DFT results

[r²SCAN+rVV10//rev-vdW-DF2] elementary step CH3C(O)2CHC(CH3)O* + * → CH3C(O)2CHC(CH2)O* + H* on Rh(100) (remark: the same calculation in rev-vdW-DF2 missed its lab check): activation energy (E_a) relative to the adsorbed reactant state = 0.14 eV
[rev-vdW-DF2] reaction cyclo[C(CH)CCCHCH]* → CHCCHCHCC* on Al-terminated D023-ZrAl3(110) (remark: this method missed its lab check): activation energy (E_a) relative to the adsorbed reactant state = 1.62 eV
[rev-vdW-DF2] CH3OH* → CH3* + OH* on Mo(110) precovered with 6.2 I atoms/nm², lateral cell area: 1.12 nm² (remark: this method missed its lab check on clean surfaces' barriers; only an estimate, as no saddle converged): activation energy (E_a) relative to the adsorbed reactant state = 1.11 eV, E_TS − E(separately adsorbed products) = 2.32 eV, transition-state energy relative to the gas-phase reactant = 0.59 eV, E_TS(covered) − E_TS(clean), both relative to the gas phase = 0.41 eV
[RPBE//rev-vdW-DF2] the reaction BHOC(CH3)(CHC(CH3)(O))* → acac* + BH* on Pt(111), acac: acetylacetonate: activation energy (E_a) relative to the adsorbed reactant state = 1.02 eV
[r²SCAN+rVV10//rev-vdW-DF2] surface reaction RuCl2(CO)3* → RuCl(CO)3* + Cl* on CsCl-type RuSi (110), Ru/Si-terminated, carrying 4.1 I per nm² beforehand, lateral cell area: 0.97 nm² (remark: the same calculation in rev-vdW-DF2 missed its lab check on clean surfaces' barriers): activation energy (E_a) relative to the adsorbed reactant state = 0.89 eV
[rev-vdW-DF2] the reaction N2O* → NO* + N* on Ru(0001) precovered with 9.8 CO per nm², 1.02 nm² cell (remark: this method missed its lab check on clean surfaces' barriers; the barrier may be too high, as the path starts above the reactants' lowest state): activation energy (E_a) relative to the adsorbed reactant state = 0.24 eV, E_TS − E(separately adsorbed products) = 1.91 eV, transition-state energy relative to the gas-phase reactant = -0.58 eV, E_TS(covered) − E_TS(clean), both relative to the gas phase = 0.59 eV
[r²SCAN+rVV10//rev-vdW-DF2] reaction SiH2Cl2* → SiH2Cl* + Cl* on Si-terminated PtSi(011) (axes b < a < c) precovered with 4.4 PF3 per nm², lateral cell area: 1.58 nm² (remark: the same calculation in rev-vdW-DF2 missed its lab check on clean surfaces' barriers; the layer has a lower arrangement that the search missed; the surface itself rearranges; the layer rearranges into a higher form than its reference, and a lower one may exist; the search may have missed a lower arrangement of the layer): activation energy (E_a) relative to the adsorbed reactant state = 0.74 eV, transition-state energy relative to the gas-phase reactant = 0.46 eV, E_TS(covered) − E_TS(clean), both relative to the gas phase = 0.44 eV
[r²SCAN+rVV10//rev-vdW-DF2] reaction Ti(N(CH3)2)2Cl2* → Ti(N(CH3)2)2Cl* + Cl* on Al-terminated γ-TiAl(110) precovered with 7.3 Cl per nm², lateral cell area: 1.37 nm² (remark: the same calculation in rev-vdW-DF2 missed its lab check on clean surfaces' barriers; the surface itself rearranges; the layer rearranges into a lower form than its reference; the layer has a lower arrangement that the search missed; the saddle has no imaginary mode on a rigid slab; counts from the reactant's rearranged layer; the top may be too high, as its layer is in a higher form than the reactant's; the search may have missed a lower arrangement of the layer; may include a further rebuilding of the surface; the layer is metastable; the slab's lower magnetic state isn't used): activation energy (E_a) relative to the adsorbed reactant state = 0.42 eV